{"compound": "amorphous In-Ga-O with In:Ga = 1:1", "system": "In atom (with a share of the trapped electrons; neighbours O at 2.12, 2.16, 2.20 and 2.24 Å; nearest metal In at 2.87 Å; 2.98 Å from the defect) at interstitial H (charge -1; as a hydroxyl; nearest metals In at 2.7 Å, In at 2.7 Å, Ga at 2.9 Å, In at 3.0 Å and In at 3.0 Å)", "method": "r2SCAN", "remark": "a learned potential made the glass; metals trap two of the electrons, and in HSE06 such forms are almost never as stable as charge +1", "gain of s electrons in the atom's sphere (relative to the same atom without the defect)": 0.10}